Calculated properties

With HSE06 hybrid DFT, we obtain for Ba5Sb3O [I4/mcm] a calculated band gap of 0.55 eV.
With the Boltzmann equation for a metal (on r²SCAN's electron-phonon coupling, with PBEsol's spin-orbit correction), we obtain for ZnHf2 [I4/mmm] an electronic mean free path ℓ at room temperature from r²SCAN, with any spin–orbit coupling correction included of 4.4 nm, a resistivity due to electron-phonon scattering at room temperature of 32.19 micro-ohm cm, an electrical resistivity of a square nanowire 8 nm wide at room temperature (r2SCAN, with any SOC correction) of 37.8 micro-ohm cm, an electron transport relaxation time τ_tr at room temperature (Drude model, r2SCAN, incl. any SOC correction) of 8.6 fs, a resistivity anisotropy ρ_max/ρ_min (r2SCAN, with any spin-orbit correction) of 2.15 and a phonon-limited resistivity at room temperature along the most conductive direction (r2SCAN, with any spin-orbit correction) of 26.44 micro-ohm cm.
With r2SCAN meta-GGA, we obtain for CrNaRbO4 [P31c] a D_calc of 2.88 g/cm3, a decomposition energy (negative if stable) of 34 meV/atom and a cohesion energy of 4.46 eV atom⁻¹.
Calculations on NiSb2O4 [P4_2/mbc] with Boltzmann equation in the hybrid HSE06 (remark: without scattering by spins) yield a maximum-to-minimum directional phonon thermal conductivity ratio at room temperature from HSE06 of 1.59, a phonon thermal conductivity κ_ph at room temperature in the direction of poorest heat conduction, calculated with HSE06 of 2.59 W/mK and a mean phonon thermal conductivity at room temperature from Boltzmann transport with the HSE06 hybrid functional of 3.10 W/mK.
Calculations on CuCrF6 [R-3] with r2SCAN meta-GGA yield a compression modulus of 54 GPa.
With Boltzmann equation in r²SCAN+rVV10, we obtain for AgGe3Te4 [Pm] (remark: without scattering by electrons; metallic, and in good metals electrons carry most of the heat; the lattice part leaves out scattering by electrons, so may be too high) a lattice thermal conductivity anisotropy ratio κ_max/κ_min at room temperature (BTE, r2SCAN) of 1.62, a lowest directional κ_L at room temperature (r2SCAN, phonon BTE) of 1.08 W/mK and a r²SCAN+rVV10 κ_l,avg at room temperature of 1.43 W/mK.
With r²SCAN+U, we obtain for Fe2Bi5O12 [C2/m] a magnetization M of 0.00 μ_B/atom.
Calculations on Zn2SnS4 [I-4] with r2SCAN meta-GGA yield a ΔH_f of -0.73 eV atom⁻¹.
With r2SCAN meta-GGA, we obtain for AuTa3O8 [Ibam] a largest principal value of the r2SCAN BTE lattice thermal conductivity tensor at room temperature of 2.68 W/mK.
With G0W0@r²SCAN, we obtain for Rh2YSi [Fm-3m] a G0W0 electron lifetime at 2 eV of 7.2 fs, a single-shot GW inelastic MFP of excited electrons at 2 eV of 5.0 nm, a single-shot GW inelastic MFP of excited electrons at 5 eV of 1.4 nm, a τ_h at 2 eV (G₀W₀) of 7.3 fs and a G0W0 hole inelastic mean free path at 2 eV of 2.0 nm.
Calculations on V3NiO8 [P1] with r²SCAN+U yield a ΔH_f of -2.15 eV atom⁻¹.
Calculations on LiBe2GaSe4 [I-42m] with r²SCAN+rVV10 yield a compression modulus of 62 GPa.
With r²SCAN+rVV10, we obtain for AgHgSBr [Pmma] a calculated minimum direct band gap of 1.93 eV.
Calculations on UNi4Pt [F-43m] with r2SCAN meta-GGA yield a ΔH_f of -0.40 eV atom⁻¹.
Calculations on the (100) surface of V2YGdO8 [I-4m2] with r²SCAN+U yield an ionisation energy of 7.54 eV.
Calculations on GeSiO4 [I-4] with r2SCAN meta-GGA yield a BTE-calculated LTC along the a axis at room temperature using r2SCAN of 13.50 W/mK, a lattice thermal conductivity along the b axis at room temperature (BTE, r2SCAN) of 13.50 W/mK, a κ_L,c(300 K) from DFT (r2SCAN) + phonon BTE of 8.98 W/mK, a cutoff MFP giving half of the total lattice thermal conductivity at room temperature by the BTE with the r2SCAN meta-GGA of 20.8 nm, a direction-averaged phonon thermal conductivity of the isotopically pure crystal at room temperature from the Boltzmann transport equation with r2SCAN of 12.10 W/mK and a r2SCAN BTE 4ph share of heat-carrying phonon scattering at room temperature of 39.0 %.
Calculations on the (023) surface of HgSc4S2 [Cmcm] with r2SCAN meta-GGA yield a surface energy of 1.13 J m⁻².
With HSE06 hybrid DFT, we obtain for Ti2SnO6 [P-31m] a calculated minimum direct band gap of 3.96 eV and a calculated band gap including spin-orbit coupling of 3.47 eV.
Calculations on BiLuTe3 [R3m] with HSE06 hybrid DFT yield a calculated minimum direct band gap of 1.32 eV.
Calculations on Bi4Cu3La3 [I-43d] with r2SCAN meta-GGA yield a largest principal value of the r2SCAN BTE lattice thermal conductivity tensor at room temperature of 2.36 W/mK.
With HSE06 hybrid DFT, we obtain for anti-PbCl2-type dirubidium sulfide a calculated band gap of 3.11 eV.
Calculations on the (21-30) surface of dimagnesium silicate [P-3m1] with r2SCAN meta-GGA yield a surface energy of 1.74 J m⁻².
Calculations on Os5Y2P2 [P4/mmm] with r2SCAN meta-GGA yield a ΔH_f of -0.30 eV atom⁻¹.
With G0W0@r²SCAN (with r²SCAN's spin-orbit coupling added), we obtain for ZnCdTeSe [R3m] a calculated direct QP gap (G₀W₀+SOC) of 1.62 eV and a calculated energy of the minimum direct gap above E_g in G₀W₀ with SO coupling of 0.00 eV.
With r²SCAN, Reuss's bound at 300 K, we obtain for MoCa3O6 [R-3] a bulk modulus in the Reuss approximation at room temperature from the r2SCAN meta-GGA of 112.0 GPa.
With r²SCAN+rVV10, for the best-conducting or the mean polarisation, we obtain for Sr2NbO4 [I4/mmm] a lowest plasmon resonance energy (max-conductivity or avg. polarization) of 1.73 eV.
With r²SCAN+rVV10, we obtain for the (110) surface of In2Ag2TeSe3 [C2] a surface energy of 0.44 J m⁻².
With HSEsol, we obtain for Ag4SiO4 [P42/n] a calculated minimum direct band gap of 2.43 eV, a D_calc of 6.71 g/cm3 and a decomposition energy (negative if stable) of -4 meV/atom.
With HSE06 hybrid DFT, we obtain for AlCd2AgS4 [I-42m] a largest principal value of the lattice thermal conductivity tensor at room temperature (HSE06, phonon BTE) of 2.87 W/mK.
Calculations on the (100) surface of AlK2HF4 [P4/mmm] with r2SCAN meta-GGA yield an ionisation energy of 4.49 eV.
Calculations on Ti4InN3 [P6_3/mmc] with r2SCAN meta-GGA yield a r2SCAN product λ⟨ω²⟩ of EPC constant and mean square phonon frequency of 306 meV², an α²F-weighted log-average phonon energy from r2SCAN of 32.7 meV and a J_d (clean limit) of 0.00 MA/cm².
Calculations on Nb2S [P4/nmm] (spin-orbit: if heavy) with anisotropic Eliashberg theory in r²SCAN yield an anisotropic Migdal–Eliashberg critical temperature T_c (r²SCAN, SOC-corrected where applicable) of 11.0 K.